Calculated properties

We ran DFT (PBEsol) on the (100) surface of SnGe2 (C2/m) (18.9 Å film, hydrogen-capped) and found that its density of electronic states g(E) within roughly 0.2 eV on either side of the Fermi level is 0.022 states/eV per atom. When a (100) slab of barite-type KBF4 (d_slab = 8.6 Å) is calculated with HSE06 hybrid DFT, the theoretical bandgap energy is 9.3 eV. We ran r2SCAN+SOC on Au_Pd (site 2 of 3) in tetragonal ZnPd4Ba2As3 (P-4m2, #115) (site fraction 1/16) (remark: doubtful: it includes the strain energy of another functional's geometry) and found that its substitution energy E_sub is 0.4 eV. We ran HSE06 hybrid DFT on orthorhombic Bi2MgBa2 (Ibam, #72) and found that its theoretical bandgap energy is 1.1 eV. We ran r2SCAN+rVV10 on a sheet of Cr2Se2ClI (Pmm2) (2 layers) and found that its mean nearest-neighbour (NN) spacing is 2.506 Å, its thickness t measured between outermost atomic centres is 13.71 Å and its average layer spacing d_avg is 8.010 Å. When Al2GeS (I-42d) is calculated with GW (G0W0 from r2SCAN), the theoretical minimum direct band gap is 2.183 eV. When Va_Si (q = 0) (site 2 of 4) in tetragonal Y3CaSi8 (P-4m2, #115) (calculated in a cell of 48 atoms) is calculated with HSE06 hybrid DFT, the density of electronic states g(E) within roughly 0.4 eV on either side of the Fermi level is 0.280 states/eV per atom. When Mg2GaIn3O8 (R3m) is calculated with MACE-MPA-0 (machine-learned potential), the bulk modulus B0 is 133 GPa. When the (010) surface of VRuO3 (P-1) (12.7 Å film) is calculated with DFT (PBEsol) (remark: doubtful), the E_surf is 1.4 J/m2. We ran HSE06 hybrid DFT on Li_Ga in tetragonal Ga2La2Mg (P4/mbm, #127) (site fraction 1/12) and found that its density of electronic states g(E) within roughly 0.4 eV on either side of the Fermi level is 0.809 states/eV per atom. When a neutral Ga interstitial in Ba4Ga2O (P21/m) (28-atom cell) is calculated with r2SCAN meta-GGA, the maximum change in position of a host atom is 1.621 Å. We ran DFT (PBEsol) on a (100) slab of orthorhombic BeCsF3 (P2_12_12_1, #19) (d_slab = 7.2 Å) and found that its E_surf is 0.2 J/m2.